DFT results

[PBEsol] monoclinic Ca2MnO8Ti2 (C2/m), V_O^0 defect (next to 2 Ti), 26-atom cell, from the pure elements: E_f = 5.68 eV
[rev-vdW-DF2] TaMo3S4Se4 (P3m1), neutral Mo-on-Se antisite (site 2 of 4), 36-atom cell, from the pure elements: E_f = 4.28 eV
[AM05] rhombohedral Al4As2InP3 (R3m), Al_P^0 defect (next to 3 Al and 1 In), 40-atom cell, from the pure elements (remark: doubtful: it includes the strain energy of another functional's geometry): E_f = 3.59 eV
[r²SCAN] WMo3S6Se2 (Cm), neutral S vacancy (site 3 of 6), 24-atom cell, from the pure elements (remark: doubtful: it includes the strain energy of another functional's geometry): E_f = 2.96 eV
[PBEsol] spinel Mg2O4Si, V_Mg^0 defect, 28-atom cell, from the pure elements: E_f = 8.35 eV
[r²SCAN] cubic Al4N3P (P-43m), Ar_i^0 defect, 64-atom cell, from the pure elements (remark: doubtful: the cells may differ in a second way, such as a distortion that only some of them made, so their differences needn't come from the stated change): E_f = 0.09 eV
[PBE] monoclinic GeSi3 (C2/m), Si_i^0 defect, 32-atom cell, Ge-rich (remark: doubtful: it includes the strain energy of another functional's geometry): E_f = 3.79 eV
[PBE] BiSbS3, neutral Sb vacancy in a sheet, 20-atom cell, from the pure elements: E_f = 3.05 eV
[SevenNet-l3i5 (machine-learned potential)] cubic Co3Fe (Pm-3m), V_Fe^0 defect, 32-atom cell, Fe-rich: E_f = 1.87 eV
[r²SCAN] hexagonal BN (P-6m2), V_N^0 defect (site 2 of 2), 36-atom cell, N-rich (remark: doubtful: it includes the strain energy of another functional's geometry): E_f = 8.41 eV
[PBEsol] orthorhombic MoSi2Ti (Pmn21), Mo_Ti^0 defect, 32-atom cell, from the pure elements (remark: doubtful: it includes the strain energy of another functional's geometry): E_f = 1.08 eV
[PBE] hexagonal Hf2PbZr3 (P-6m2), V_Pb^0 defect, 24-atom cell, from the pure elements (remark: doubtful: it includes the strain energy of another functional's geometry): E_f = 1.11 eV
[PET-OMat-S (machine-learned potential)] Mg6AuAg (P4/mmm), neutral Au vacancy, 32-atom cell, from the pure elements: E_f = 2.18 eV
[PBEsol] orthorhombic C5GeSi6 (Pmm2), Ge_C^0 defect (site 3 of 3), 48-atom cell, from the pure elements: E_f = 2.98 eV
[PBEsol] tetragonal CoFeNi (I4mm), V_Co^0 defect, 27-atom cell, from the pure elements: E_f = 1.77 eV
[PBE] MgAg2SiS4 (I-4), neutral Mg vacancy, 32-atom cell, from the pure elements (remark: doubtful: it includes the strain energy of another functional's geometry): E_f = 3.84 eV
[LDA] C40 CrSi2, V_Cr^0 defect, 27-atom cell, Cr-rich (remark: doubtful: it includes the strain energy of another functional's geometry): E_f = 2.91 eV
[PBE] InGaAsSb (P3m1), neutral As vacancy (next to 1 Ga and 3 In), 32-atom cell, from the pure elements: E_f = 2.13 eV
[PET-OMat-S (machine-learned potential)] Heusler MnNi2Si, V_Si^0 defect, 32-atom cell, from the pure elements: E_f = 2.57 eV
[PBE+D3(BJ)] trigonal HfTe2 (P-3m1), H_i^0 defect, 27-atom cell, Hf-rich: E_f = 0.39 eV
[PET-OMat-S (machine-learned potential)] tetragonal AlGaP2 (P-4m2), V_P^0 defect (next to 4 Al), 32-atom cell, from the pure elements: E_f = 3.78 eV
[LAK] cubic HfMo4Zr (F-43m), V_Zr^0 defect, 24-atom cell, from the pure elements (remark: doubtful: it includes the strain energy of another functional's geometry): E_f = 5.45 eV
[PW91] orthorhombic NbO10Ta3 (Amm2), V_O^0 defect (site 4 of 6), 28-atom cell, from the pure elements (remark: doubtful: it includes the strain energy of another functional's geometry): E_f = 5.09 eV
[r²SCAN] PbFCl-type BaClF, V_Ba^0 defect, 24-atom cell, from the pure elements: E_f = 12.53 eV
[PET-MAD-S 1.6 (machine-learned potential)] orthorhombic AgInSeTe (I212121), V_In^0 defect, 32-atom cell, from the pure elements: E_f = 3.06 eV
[optB88-vdW] rhombohedral Si2TaZr (R-3m), H_i^0 defect, 28-atom cell, from the pure elements (remark: doubtful: it includes the strain energy of another functional's geometry): E_f = 0.65 eV
[PET-OMat-S (machine-learned potential)] monoclinic CdMgO3Zn (Cm), H_i^0 defect, under +1% of biaxial strain in the (11-20) plane, 24-atom cell, from the pure elements: E_f = 1.22 eV
[PET-OMAD-S (machine-learned potential)] orthorhombic B2NbSc (Pmc21), V_Sc^0 defect, 32-atom cell, from the pure elements: E_f = 4.39 eV
[PBEsol] rhombohedral FeF3 (R-3c), neutral Fe vacancy, 32-atom cell, F-rich (remark: not the ground state; doubtful): E_f = -2.98 eV
[PBEsol] cubic Cu (Fm-3m), V_Cu^0 defect, 27-atom cell, from the pure elements: E_f = 1.15 eV; vs measured: Cu (fcc, Fm-3m): vacancy formation energy = 1.28 eV
[SevenNet-l3i5 (machine-learned potential)] spinel MnSc2Se4, V_Mn^0 defect, 28-atom cell, from the pure elements: E_f = 1.46 eV
[MACE-MPA-0+D3(BJ) (machine-learned potential)] cubic AsLi3 (Fm-3m), V_Li^0 defect (next to 8 Li), 64-atom cell, Li-rich: E_f = 0.66 eV